Ti₂NbMoSe₈ [Cm]
functional: rVV10
density of states within about 0.4 eV of the Fermi energy: 0.605 states/eV per atom
spin polarization near EF: 9.96 %
maximum site-projected spin moment: 0.419 μB

BaSrCa₄P₂As₂ [I4mm], constrained to the BaSrCa₄P₂Sb₂ lattice
functional: HSE06
calculated energy band gap: 1.81 eV

C2HCl5 [Pnma], +2.4% uniaxial strain along [001]
functional: rVV10
mean atomic volume: 20.7 Å³ per atom

YScAu2Cd2 [P4/mmm], +1.5% biaxial strain in the (110) plane
functional: vdW-DF3-opt1
density of states within about 0.2 eV of the Fermi energy: 0.500 states/eV per atom

Zr3N [P6322]
functional: MACE-MPA-0 (machine-learned potential)
mean atomic volume: 18.2 Å³ per atom

Sr₂Zn₃GaSn₄ [P4̄m2]
functional: r²SCAN
mean atomic volume: 24.9 Å³ per atom

K3NaAu2As2 [Pm]
functional: PET-OMAD-S (machine-learned potential)
K0: 22 GPa

Ag₂Cu₃NiSn₂ [Pm]
functional: LDA
remark: doubtful: it includes the strain energy of another functional's geometry
heat of formation: 0.06 eV per atom

CoPd2 [I4/mmm]
functional: rSCAN
net spin moment: 0.90 μB per atom

NpAu₂Ge₂ [I4/mmm]
functional: MACE-MPA-0 (machine-learned potential)
remark: not the ground state
C44: 16.96 GPa
Poisson's ratio νH in the Hill approximation: 0.402
speed of sound (longitudinal, polycrystalline): 3.046 km/s
S-wave velocity of the polycrystalline material: 1.234 km/s
Debye temperature from elastic constants: 152.4 K

Pd₅Ni [C2/m]
functional: r²SCAN
net spin moment: 0.47 μB per atom

CrNi7 [P4/mmm]
functional: r²SCAN
remark: doubtful
heat of formation: 0.05 eV per atom

Mg₂SiTe₄ [I4̄2m]
functional: RS-DDH
calculated min. direct gap: 2.940 eV

ordered ZnS₀.₅Se₀.₅ [Cm], Cm configuration, 61% heteroatomic pairs
functional: r²SCAN
heat of formation: -0.91 eV per atom

TiNi₂Ga [P4/mmm], constrained to the TiNi₂Al lattice
functional: BEEF-vdW
remark: without LO-TO splitting
ω_max(Γ): 271 cm-1

TiCoNi [I4mm], at 7.5 GPa
functional: r²SCAN
mean atomic volume: 11.9 Å³ per atom